Computed values

| compound | space group | system | method | remark | result |
|---|---|---|---|---|---|
| gas-phase ion-pair dissociation e⁻ + SbH3 → SbH2⁺ + H⁻ + e⁻ | - | - | B2GP-PLYP-D3(BJ)//ωB97X-D3(BJ) | not checked against measurements | thermodynamic threshold energy at 0 K 10.80 eV |
| aqueous cleavage of the Si-O bond of Si(OH)3-OCH3 (a cluster model of deposited SiO2) by HF2⁻ | - | 3 further explicit waters, etchant at 1 mol/L, associative path | DLPNO-CCSD(T)/CBS//B3LYP-D4 plus ωB97M-V/SMD solvation | this method missed its lab check | ΔG(separated reactants → product complex) at 25 °C -1.8 kJ mol⁻¹ |
| additional C atom in a-WSi2 | - | in one cell, at the most stable site, with nearby atoms Si 1.96, W 2.07, W 2.09, W 2.11, W 2.11 Å away, without zero-point energy | PBEsol on rescaled r²SCAN geometries | not checked against measurements; a learned potential made the glass | solution energy at the most stable site (per atom, from diamond) 0.20 eV |
| transition state of the gas-phase reaction Hf(N(CH3)2)3Cp + HOSiH2OSiH2OH → Hf(OSiH2OSiH2OH)(N(CH3)2)3 + CpH | - | singlet path; path: proton relay through the neighboring OH; second reactant: a molecular model of a pair of neighbouring silanols; surface modeled: silica | ωB97X-D3(BJ) | - | breaking hafnium–carbon bond distance 2.62 Å; Mayer bond index of the breaking Hf···C bond 0.61; H-O distance (shorter breaking bond) 1.17 Å; H-O Mayer bond order (shorter breaking bond) 0.49; H-O distance (longer breaking bond) 1.41 Å; H-O Mayer bond order (longer breaking bond) 0.23 |
| amorphous indium zinc oxide with an atomic In:Zn ratio of 5:1 | - | O atom (bonded to 3 In and 1 Zn at 2.04 to 2.13 Å), defect-free, quenched sample 1 | HSE06 on r²SCAN geometries | such values missed their lab check; a learned potential made the glass | C_Q (e²qQ/h) of ¹⁷O -3.21 MHz |
| Cl_O in amorphous In-Ga-Zn-O (In:Ga:Zn = 1:3:6) | - | at an O site originally bonded to In at 2.12 Å, Zn at 2.15 Å, In at 2.29 Å, In at 2.41 Å | DFT-r2SCAN | a learned potential made the glass; not checked against measurements; one site in one model; includes a lasting rearrangement of the glass | transition level (-/+) below E_c -0.09 eV |
| monoclinic HfO2 | P21/c | interstitial Au, in its lowest form at each charge | DD-r²SCAN | a doubtful state; not checked against measurements | algebraically smallest eigenvalue of P_ij, the elastic dipole tensor, in the -1 charge state with E_F at the valence-band edge (positive if the crystal expands) 10.1 eV; middle eigenvalue of the elastic dipole tensor, charge state -1, E_F at the valence band maximum (positive for lattice expansion) 19.6 eV; largest eigenvalue of the defect force-dipole tensor at charge -1, with the Fermi level at the valence band edge (positive when the defect expands the lattice) 24.4 eV |
| silanol-terminated SiO2 (α-cristobalite, (101) face) with 4.9 single ≡Si–OH sites per nm² | - | O atom (in C4H10AlO4; bonded to H and O; accepting an H bond from O, donating an H bond to O) of the adsorbed product of the step O-AlMe(OiPr)* + O3 → O-Al(OiPr)(CH2-OOOH)* (earlier: AlMe2(OiPr) monomer binds at O-H and loses Me as CH4), coverage 0.61 per nm² | r²SCAN ΔSCF on r²SCAN+rVV10 geometries | its lab check passed, but had no case like this; the product may have lower forms | initial-state contribution to the substrate-referenced oxygen 1s binding-energy shift 2.13 eV |